First-principles data

Within GGA-PBEsol, monoclinic Zn6SSe2Te3 [#6] (biaxially strained by +3% in the (001) plane) is found to have an electron effective mass m* of 0.09 m0.
rhombohedral CTe14 [#166] was studied in r²SCAN+rVV10+SOC, where its electron effective mass m* equals 0.25 m0.
trigonal ordered Mg0.75Zn0.25Se0.25Te0.75 [#156] was studied in LDA, where its electron effective mass m* equals 0.13 m0.
HP2-silicon disulfide was studied in TPSS, where its electron effective mass m* equals 0.98 m0.
Within r²SCAN, rhombohedral MnB2SiO6 [#148] is found to have an electron effective mass m* of 2.72 m0.
tetragonal MgAg2SiTe4 [#121] (uniaxial [110] strain of -1%) was studied in LDA, where its electron effective mass m* equals 0.09 m0.
InBi3STe5 [Cm] was studied in BEEF-vdW (remark: doubtful), where its electron effective mass m* equals 0.21 m0.
hexagonal aluminum monosulfide (AlS) [#194] was studied in HSE06+D3(BJ), where its electron effective mass m* equals 0.51 m0.
monoclinic Sr6AsP2At3 [#12] (uniaxial [100] strain of +1%) was studied in GGA-PBEsol (remark: doubtful), where its electron effective mass m* equals 0.42 m0.
Within GGA-PBEsol, alpha-AgGaO2 [R-3m] (+0.8% uniaxial strain along [0001]) is found to have an electron effective mass m* of 0.32 m0.
Within HLE17, In6Se5S [P3m1] is found to have an electron effective mass m* of 0.16 m0.
monoclinic KSbI4 [#12] was studied in LDA (remark: doubtful), where its electron effective mass m* equals 0.62 m0.
Hf2MoWO10 [Pm] (-0.5% biaxial strain in the (001) plane) was studied in r²SCAN, where its electron effective mass m* equals 1.00 m0.
Within GGA-PBEsol, trigonal PbCdSe2 [#156] is found to have an electron effective mass m* of 0.21 m0.
Within GGA-PBEsol, rhombohedral Al4B3P3As4 [#160] is found to have an electron effective mass m* of 0.32 m0.
Within TASK, rhombohedral yttrium borate (YBO3) [#167] is found to have an electron effective mass m* of 1.19 m0.
Within rev-vdW-DF2, trigonal ordered Ga0.625Al0.375Se0.625S0.375 [#156] (at 6 GPa) (remark: doubtful) is found to have an electron effective mass m* of 0.43 m0.
rhombohedral Cu2NbVO6 [#146] (-4.5% uniaxial deformation along [0001], cell otherwise fixed) was studied in rev-vdW-DF2 (remark: doubtful), where its electron effective mass m* equals 1.97 m0.
triclinic TeSeO4 [#2] was studied in PBEsol+D3(BJ), where its electron effective mass m* equals 0.69 m0.
triclinic C8H6N2O2Se4 [#2] (in the C8H6N2O2S4 lattice) was studied in HSE06+D3(BJ) (remark: doubtful), where its electron effective mass m* equals 0.57 m0.
Within mBJ, tetragonal CuAgCrO4 [#82] is found to have an electron effective mass m* of 0.79 m0.
BaSrNb4O12 [P2/m] (+1.2% biaxial strain in the (100) plane) was studied in BEEF-vdW, where its electron effective mass m* equals 0.82 m0.
monoclinic GaAl6NAs6 [#8] was studied in GGA-PBEsol (remark: doubtful: the gap is so narrow that the bands may be inverted), where its electron effective mass m* equals 0.10 m0.
Within LDA, cubic AuPF6 [#225] is found to have an electron effective mass m* of 0.55 m0.
HfSn4S7Se3 [P3m1] was studied in SOGGA, where its electron effective mass m* equals 0.43 m0.
tetragonal AuPbSeF [#129] was studied in GGA-PBEsol (remark: doubtful), where its electron effective mass m* equals 0.31 m0.
Ca3Hf2S7 [I4/mmm] was studied in LAK, where its electron effective mass m* equals 0.30 m0.
hexagonal KVSe2 [#194] was studied in r²SCAN, where its electron effective mass m* equals 0.97 m0.
Within HSE, monoclinic ordered Na0.5Li0.5VSe1.5S0.5 [#12] ((001) biaxial strain, ε_∥ = +3%, ε_⊥ = 0) is found to have an electron effective mass m* of 0.51 m0.
Within GLLB-SC, monoclinic ordered In0.1Ga0.1Al0.8As0.4P0.6 [#6] (remark: doubtful) is found to have an electron effective mass m* of 0.34 m0.
Within r²SCAN, tetragonal Ba2Ca2PBiS [#107] is found to have an electron effective mass m* of 0.26 m0.
Within HSE06+D3, monoclinic C6H4BrNO [#14] (at 2 GPa) is found to have an electron effective mass m* of 4.48 m0.